Calculated properties

| Crystal | Symmetry | Functional | Result |
|---|---|---|---|
| tetragonal Cs2Ag2TiS4 | P4_2/mcm, #132 | r2SCAN+rVV10 | gap slope with pressure -36.9 meV/GPa; theoretical gap slope with log volume 1.10 eV; theoretical least direct gap slope with log volume 0.63 eV; hydrostatic bulk modulus 29.9 GPa |
| cubic ZrPtCuZn | F-43m, #216 | r2SCAN meta-GGA | plasma frequency 4.73 eV; rms Fermi velocity 4.76 ×10⁵ m/s; resistivity times mean free path 10.8 ×10⁻¹⁶ Ω m² |
| hexagonal YHfB4 | P6/mmm, #191 | r2SCAN meta-GGA | absorption of a small sphere in water (400 to 700 nm) 11 μm²/μm³; absorption of a small sphere in water (700 to 1350 nm) 13 μm²/μm³ |
| monoclinic PtTlH4 | C2/c, #15 | r2SCAN meta-GGA | mean Bader basin volume (Pt) 20.7 Å³; mean Bader basin volume (Tl) 34.2 Å³; mean Bader basin volume (H) 7.2 Å³ |
| trigonal KRuInH6 | P312, #149 | r2SCAN with spin–orbit coupling | valence spin splitting 190 meV; conduction spin splitting 13 meV |
| Ag5Ga7 | C2/m | r2SCAN meta-GGA | volume 18.3 Å³ per atom |
| tetragonal PdCu2Au9 | P4/mmm, #123 | r2SCAN meta-GGA | colour CIELAB (L*) 80; colour CIELAB (a*) 4; colour CIELAB (b*) 8; colour CIELAB (C*) 9 |
| orthorhombic CsPa2S5 | Immm, #71 | r2SCAN+rVV10 | magnetisation 0.056 T; spin polarisation at Fermi level 100 % |
| tetragonal Sr2IrCuN | P4/mmm, #123 | r2SCAN meta-GGA | mean Bader basin volume (Sr) 19.0 Å³; mean Bader basin volume (Ir) 28.4 Å³; mean Bader basin volume (Cu) 29.9 Å³; mean Bader basin volume (N) 12.2 Å³ |
| rhombohedral LaRhSi2 | R-3m, #166 | r2SCAN meta-GGA | unscreened plasma energy of free electrons 3.77 eV; least unscreened plasma energy over polarisations 2.77 eV; lowest plasmon 15.48 eV; sunlight absorbed by an opaque piece 49 %; daylight through a 10 nm film 38 %; width of hyperbolic range 0.00 eV |
| orthorhombic FrCuUSe3 | Cmcm, #63 | r2SCAN+rVV10 shifted to the HSE06 gap | theoretical onset above band gap 0.23 eV; onset of direct absorption at 10 per μm 2.46 eV; direct absorption at 589 nm 0.00 per μm; efficiency of an ideal solar cell 0.5 μm thick by direct absorption 13.9 % |
| rhombohedral Rb4IO6 | R-3c, #167 | r2SCAN meta-GGA | quadrupole coupling size (O) 7.55 MHz; highest NQR line (O) 2.09 MHz |
| tetragonal LaTi2Ga4 | I4/mmm, #139 | r2SCAN meta-GGA | quadrupole coupling size (Ti) 7.28 MHz; highest NQR line (Ti) 1.56 MHz; field gradient Vzz (Ga) -6.07 ×10²¹ V/m²; field gradient's asymmetry (Ga) 0.28; quadrupole coupling size (Ga) 25.1 MHz; highest NQR line (Ga) 12.7 MHz |
| V2RuIr5 | Pbam | r2SCAN meta-GGA | unscreened plasma energy of free electrons 5.06 eV; least unscreened plasma energy over polarisations 4.99 eV; sunlight absorbed by an opaque piece 30 %; daylight through a 10 nm film 7 %; width of hyperbolic range 0.00 eV; mean interband ε2 from 800 to 2500 nm 64 |
| tetragonal ZrGeSb | P4/nmm, #129 | r2SCAN meta-GGA | electrons per atom (filled shells, Sb 5s) 1.6; band centre from the Fermi level (filled shells, Sb 5s) -9.24 eV; electrons per atom (filled shells, Sb 5p) 3.4; band centre from the Fermi level (filled shells, Sb 5p) -2.66 eV |
| triclinic KNpSn2Cl8 | P-1, #2 | HSE06 hybrid DFT | theoretical least direct gap 3.32 eV |